Calculated properties

When Sc6Sb3As2Te (C2/m) is calculated with r2SCAN meta-GGA, the Bader partial charge averaged over Sc sites is 1.61 e, the Bader partial charge averaged over Sb sites is -1.58 e, the Bader partial charge averaged over As sites is -1.79 e and the Bader partial charge averaged over Te sites is -1.34 e.
We ran r2SCAN meta-GGA on AgAuCd2 (Fm-3m) and found that its Bader partial charge averaged over Ag sites is -0.10 e, its Bader partial charge averaged over Au sites is -0.73 e and its Bader partial charge averaged over Cd sites is 0.42 e.
We ran r2SCAN meta-GGA on Li3US4 (P2/c) and found that its Bader partial charge averaged over Li sites is 0.91 e, its Bader partial charge averaged over U sites is 2.18 e and its Bader partial charge averaged over S sites is -1.22 e.
When Cs3NaOs2O9 (P6_3/mmc) is calculated with r2SCAN meta-GGA, the Bader partial charge averaged over Cs sites is 0.89 e, the Bader partial charge averaged over Na sites is 0.91 e, the Bader partial charge averaged over Os sites is 2.69 e and the Bader partial charge averaged over O sites is -1.00 e.
When C3H4N4 (P2_1/c) is calculated with r²SCAN+rVV10, the Bader partial charge averaged over C sites is 0.91 e, the Bader partial charge averaged over H sites is 0.30 e and the Bader partial charge averaged over N sites is -0.99 e.
We ran r2SCAN meta-GGA on Ti5GaSb3 (P6_3/mcm) and found that its Bader partial charge averaged over Ti sites is 1.09 e, its Bader partial charge averaged over Ga sites is -1.02 e and its Bader partial charge averaged over Sb sites is -1.48 e.
We ran r2SCAN meta-GGA on HfCuAl (Imma) and found that its Bader partial charge averaged over Hf sites is 1.09 e, its Bader partial charge averaged over Cu sites is -1.36 e and its Bader partial charge averaged over Al sites is 0.27 e.
When Sc2MoIr5B2 (P4/mbm) is calculated with r2SCAN meta-GGA, the Bader partial charge averaged over Sc sites is 1.70 e, the Bader partial charge averaged over Mo sites is 0.89 e, the Bader partial charge averaged over Ir sites is -0.88 e and the Bader partial charge averaged over B sites is 0.04 e.
We ran r2SCAN meta-GGA on Y2Nb3Si4 (P4_12_12) and found that its Bader partial charge averaged over Y sites is 1.56 e, its Bader partial charge averaged over Nb sites is 0.76 e and its Bader partial charge averaged over Si sites is -1.35 e.
We ran r2SCAN meta-GGA on Cu2U3Se7 (P6_3) and found that its Bader partial charge averaged over Cu sites is 0.35 e, its Bader partial charge averaged over U sites is 1.96 e and its Bader partial charge averaged over Se sites is -0.94 e.
We ran r2SCAN meta-GGA on BaIr4In6 (I-42m) and found that its Bader partial charge averaged over Ba sites is 1.21 e, its Bader partial charge averaged over Ir sites is -1.08 e and its Bader partial charge averaged over In sites is 0.52 e.
When YFeB2 (Pnma) is calculated with r2SCAN meta-GGA, the Bader partial charge averaged over Y sites is 1.61 e, the Bader partial charge averaged over Fe sites is 0.11 e and the Bader partial charge averaged over B sites is -0.86 e.